{"compound": "Cu₃NbS₃Se", "space_group": "No. 160", "system": "magnesium-on-copper substitution, 1 in 12", "method": "GGA-PBEsol", "remark": "doubtful: the moment doesn't fit the electron count, so bands are partly filled on this k-mesh", "net spin moment of the cell [μB]": 0.552, "largest spin moment on one atom [μB]": 0.118}
{"compound": "MgCd₃Te₄", "space_group": "No. 25", "system": "manganese-on-cadmium substitution (site 1 of 2), 1 in 12", "method": "GGA-PBEsol", "net spin moment of the cell [μB]": 5, "largest spin moment on one atom [μB]": 4.270}
{"compound": "Zn2MnPN4", "space_group": "Fmm2", "system": "In substituting for Zn, 1 in 8", "method": "r²SCANh", "remark": "doubtful", "net spin moment of the cell [μB]": 0.000, "largest spin moment on one atom [μB]": 4.005}
{"compound": "Cs₅CuAs₂", "space_group": "No. 166", "system": "barium-on-cesium substitution (14-fold site), 1 in 20", "method": "r²SCAN", "net spin moment of the cell [μB]": 1, "largest spin moment on one atom [μB]": 0.109}
{"compound": "Sr₄RuFe₃O₁₂", "space_group": "No. 123", "system": "neutral ruthenium antisite on the iron site (site 1 of 3), 40-atom cell", "method": "HSE03", "net spin moment of the cell [μB]": 32, "largest spin moment on one atom [μB]": 4.062}
{"compound": "chalcopyrite CdSiAs₂", "system": "germanium-on-arsenic substitution, 1 in 16", "method": "r²SCAN+D3(BJ)", "net spin moment of the cell [μB]": 0.994, "largest spin moment on one atom [μB]": 0.203}
{"compound": "Cs₂NiCl₅", "space_group": "No. 107", "system": "neutral chlorine vacancy (site 2 of 2), 32-atom cell", "method": "N12", "net spin moment of the cell [μB]": 4.999, "largest spin moment on one atom [μB]": 1.385}
{"compound": "Cs₂CuMnCl₆", "space_group": "No. 139", "system": "neutral cesium vacancy, 30-atom cell", "method": "GGA-PBEsol", "net spin moment of the cell [μB]": 11, "largest spin moment on one atom [μB]": 3.637}